{"formula": "Cs2YInI6", "sg": "Fm-3m, No. 225", "xc": "r2SCAN+rVV10", "ΔEf [eV/atom]": -1.45}
{"formula": "Zr2BiP", "sg": "R3m, No. 160", "xc": "r2SCAN meta-GGA", "ΔEf [eV/atom]": -1.08}